formula & symmetry & case & theory & remark & result \\
\hline
Hf-Ti-Zr-Ag compound Hf$_2$TiZr$_6$Ag$_3$ & Cmmm & biaxially strained by +1.5% in the (001) plane & SevenNet-l3i5 (machine-learned potential) & - & lowest optical-branch frequency at the BZ center (negative for an imaginary mode) 65.33 1/cm \\
SrPdSi & P63/mmc & - & PBEsol & without LO-TO splitting & top zone-centre optical mode 312 1/cm \\
Rb2Au2Se3S & Amm2 & - & HSE06 & - & theoretical bandgap 1.9 eV \\
InAl$_3$Sb$_2$As$_2$ & P3m1 & - & r²SCAN & - & average volume per atom 27 Å³/atom \\
In$_5$NP$_2$As$_2$ & R3m & - & vdW-DF3-opt1 & without LO-TO splitting & top zone-centre optical mode 489 1/cm \\
beta-Ga$_2$O$_3$ & - & biaxially strained by -4.5% in the (001) plane & r²SCAN & - & maximum distance from Ga to its first-shell neighbors 2.021 Å; out-of-plane strain ε$_⊥$ for the (001) orientation 3.535 % \\
tantalum tungsten molybdenum carbide Ta$_2$WMoC$_4$ & Pmm2 & - & PBEsol & - & average volume per atom 11 Å³/atom \\
Ti2V2CN3 & Cmmm & - & PBEsol & - & N(E) within ~0.2 eV of E$_F$ 0.522 states/eV per atom; G$_{Hill}$ 201.4 GPa; Young's modulus (Voigt–Reuss–Hill average) 496.1 GPa; Poisson's ratio (Voigt–Reuss–Hill average) 0.232; longitudinal wave velocity of the polycrystalline aggregate 9.958 km/s; polycrystalline shear wave velocity 5.885 km/s \\
NbRu2Al & Fm-3m & - & HSE06 & - & enthalpy of formation -0.9 eV atom⁻¹ \\
Cu2Te2S & C2/m & - & r²SCAN & - & minimum first-shell distance around S 2.262 Å; maximum distance from S to its first-shell neighbors 2.525 Å \\
Ba-Zn-Ga compound BaZnGa$_3$ & I$\bar{4}$m2 & - & HSE06 & - & bulk modulus K 50 GPa \\
MgZnPtO4 & Imma & - & HSE06 & - & theoretical bandgap 2.7 eV \\
manganese bismuth oxide MnBi$_2$O$_6$ & P$\bar{3}$1m & - & SCAN & not the ground state; doubtful: it includes the strain energy of another functional's geometry & enthalpy of formation -1.1 eV atom⁻¹ \\
Ag$_3$PS$_4$ & Pmn2$_1$ & biaxially strained by +0.5% in the (100) plane & r²SCAN & without LO-TO splitting & top zone-centre optical mode 531 1/cm \\
HgBi2F8 & C2/m & - & evGW0@PBEsol & - & theoretical lowest direct bandgap 5.959 eV \\
Ni-Ga-Al compound Ni$_3$Ga$_2$Al & P4/mmm & - & r2SCAN+rVV10 & - & theoretical bandgap 0.0 eV \\